Simulation summary

Q: What does r2SCAN+rVV10 give for Cs2NaBi (#194)?
A: The rms displacement along one axis at 0 K (Cs) is 0.053 Å, the rms displacement along one axis at 0 K (Na) is 0.082 Å and the rms displacement along one axis at 0 K (Bi) is 0.043 Å.

Q: What does r²SCAN give for La2InGe2 (#127)?
A: The rms displacement along one axis at 0 K (La) is 0.037 Å, the rms displacement along one axis at 0 K (In) is 0.046 Å and the rms displacement along one axis at 0 K (Ge) is 0.045 Å.

Task: estimate the r2SCAN+U result for Ba2Cu2NiF12 (#2).
Answer: rms displacement along one axis at 0 K (Ba) 0.040 Å, rms displacement along one axis at 0 K (Cu) 0.039 Å, rms displacement along one axis at 0 K (Ni) 0.040 Å and rms displacement along one axis at 0 K (F) 0.063 Å

Task: estimate the r2SCAN+rVV10 result for NH4Gd(C2O4)2·H2O (#13).
Answer: rms displacement along one axis at 0 K (N) 0.085 Å, rms displacement along one axis at 0 K (H) 0.150 Å, rms displacement along one axis at 0 K (Gd) 0.034 Å, rms displacement along one axis at 0 K (C) 0.057 Å and rms displacement along one axis at 0 K (O) 0.069 Å

Q: What does r2SCAN+rVV10 give for Zn(AsF6)2 (P-1)?
A: The rms displacement along one axis at 0 K (Zn) is 0.045 Å, the rms displacement along one axis at 0 K (As) is 0.039 Å and the rms displacement along one axis at 0 K (F) is 0.064 Å.

Q: What does r²SCAN give for chalcopyrite CuBS2?
A: The rms displacement along one axis at 0 K (Cu) is 0.047 Å, the rms displacement along one axis at 0 K (B) is 0.057 Å and the rms displacement along one axis at 0 K (S) is 0.044 Å.

Task: estimate the r²SCAN result for BaAl4As2O12 (#87).
Answer: rms displacement along one axis at 0 K (Ba) 0.037 Å, rms displacement along one axis at 0 K (Al) 0.041 Å, rms displacement along one axis at 0 K (As) 0.030 Å and rms displacement along one axis at 0 K (O) 0.049 Å

Task: estimate the r2SCAN+U result for AgCuFe2O4 (#187).
Answer: rms displacement along one axis at 0 K (Ag) 0.041 Å, rms displacement along one axis at 0 K (Cu) 0.050 Å, rms displacement along one axis at 0 K (Fe) 0.040 Å and rms displacement along one axis at 0 K (O) 0.053 Å

Task: estimate the r²SCAN result for monazite-type LaAsO4 (#14).
Answer: rms displacement along one axis at 0 K (La) 0.034 Å, rms displacement along one axis at 0 K (As) 0.035 Å and rms displacement along one axis at 0 K (O) 0.061 Å

Q: What does r²SCAN give for SrIn2N2 (#194)?
A: The rms displacement along one axis at 0 K (Sr) is 0.038 Å, the rms displacement along one axis at 0 K (In) is 0.035 Å and the rms displacement along one axis at 0 K (N) is 0.056 Å.

Q: What does r²SCAN give for ScAsO3 (R3m)?
A: The rms displacement along one axis at 0 K (Sc) is 0.042 Å, the rms displacement along one axis at 0 K (As) is 0.041 Å and the rms displacement along one axis at 0 K (O) is 0.060 Å.

Q: What does r²SCAN give for BaCuScS3 (Cmcm)?
A: The rms displacement along one axis at 0 K (Ba) is 0.040 Å, the rms displacement along one axis at 0 K (Cu) is 0.050 Å, the rms displacement along one axis at 0 K (Sc) is 0.047 Å and the rms displacement along one axis at 0 K (S) is 0.050 Å.

Q: What does r²SCAN give for defect-spinel Al2S3?
A: The rms displacement along one axis at 0 K (Al) is 0.052 Å and the rms displacement along one axis at 0 K (S) is 0.048 Å.

Task: estimate the r2SCAN+rVV10 result for Bi2Se3 (P-3m1).
Answer: rms displacement along one axis at 0 K (Bi) 0.037 Å and rms displacement along one axis at 0 K (Se) 0.045 Å

Task: estimate the r²SCAN result for Nb5Ge3 (#140).
Answer: rms displacement along one axis at 0 K (Nb) 0.034 Å and rms displacement along one axis at 0 K (Ge) 0.037 Å

Task: estimate the r²SCAN result for Y2CuP2O (#12).
Answer: rms displacement along one axis at 0 K (Y) 0.037 Å, rms displacement along one axis at 0 K (Cu) 0.049 Å, rms displacement along one axis at 0 K (P) 0.049 Å and rms displacement along one axis at 0 K (O) 0.055 Å

Task: estimate the r²SCAN result for Ba3AlHO4 (#62).
Answer: rms displacement along one axis at 0 K (Ba) 0.037 Å, rms displacement along one axis at 0 K (Al) 0.044 Å, rms displacement along one axis at 0 K (O) 0.065 Å and rms displacement along one axis at 0 K (H) 0.158 Å

Task: estimate the r²SCAN result for scheelite-type KTcO4 (#88).
Answer: rms displacement along one axis at 0 K (K) 0.063 Å, rms displacement along one axis at 0 K (Tc) 0.043 Å and rms displacement along one axis at 0 K (O) 0.073 Å

Q: What does r²SCAN give for Ti3B4 (#71)?
A: The rms displacement along one axis at 0 K (Ti) is 0.035 Å and the rms displacement along one axis at 0 K (B) is 0.052 Å.

Q: What does r²SCAN give for MgTa2O6 (P321)?
A: The rms displacement along one axis at 0 K (Mg) is 0.048 Å, the rms displacement along one axis at 0 K (Ta) is 0.026 Å and the rms displacement along one axis at 0 K (O) is 0.052 Å.

Task: estimate the r²SCAN result for CrSiAsO (Pmc21).
Answer: rms displacement along one axis at 0 K (Cr) 0.043 Å, rms displacement along one axis at 0 K (Si) 0.052 Å, rms displacement along one axis at 0 K (As) 0.040 Å and rms displacement along one axis at 0 K (O) 0.057 Å

Q: What does r²SCAN give for FrSbBrF3 (#2)?
A: The rms displacement along one axis at 0 K (Fr) is 0.047 Å, the rms displacement along one axis at 0 K (Sb) is 0.046 Å, the rms displacement along one axis at 0 K (Br) is 0.063 Å and the rms displacement along one axis at 0 K (F) is 0.078 Å.

Task: estimate the r²SCAN result for CsVN2 (#227).
Answer: rms displacement along one axis at 0 K (Cs) 0.044 Å, rms displacement along one axis at 0 K (V) 0.036 Å and rms displacement along one axis at 0 K (N) 0.065 Å

Task: estimate the r2SCAN+rVV10 result for Cd(H2PO4)2·2H2O (P21/c).
Answer: rms displacement along one axis at 0 K (Cd) 0.042 Å, rms displacement along one axis at 0 K (H) 0.130 Å, rms displacement along one axis at 0 K (P) 0.048 Å and rms displacement along one axis at 0 K (O) 0.069 Å